DFT results

Task: estimate the r2SCAN result for Ru2HfGe (Fm-3m).
Answer: net magnetization 0.00 μB per atom

Q: What does r²SCAN+rVV10 give for Al2SnO5 (P-1)?
A: The net magnetization is 0.00 μB per atom.

Q: What does r²SCAN+rVV10 give for PbHg2Se2 (C2/m)?
A: The net magnetization is 0.00 μB per atom.

Q: What does r2SCAN give for CaNbV2N5 (Cmcm)?
A: The net magnetization is 0.15 μB per atom.

Q: What does r2SCAN give for NaTcO(AsO4) (Pnma)?
A: The net magnetization is 0.00 μB per atom.

Q: What does r²SCAN+U+rVV10 give for LaVF7 (Pmmn)?
A: The net magnetization is 0.00 μB per atom.

Task: estimate the r2SCAN result for Hf6Nb2Mn11 (R-3m).
Answer: net magnetization 0.11 μB per atom

Q: What does r2SCAN give for Hf2SiO6 (P-1)?
A: The net magnetization is 0.00 μB per atom.

Task: estimate the r²SCAN+rVV10 result for AlSbO3 (Pcca).
Answer: net magnetization 0.00 μB per atom

Task: estimate the r²SCAN+rVV10 result for half-Heusler TiPdSb (remark: the magnetic order is undecided).
Answer: net magnetization 0.00 μB per atom

Q: What does r²SCAN+rVV10 give for MgPNS2 (P2_12_12_1)?
A: The net magnetization is 0.00 μB per atom.

Q: What does r2SCAN give for LaTa5N4 (I-4m2)?
A: The net magnetization is 0.00 μB per atom.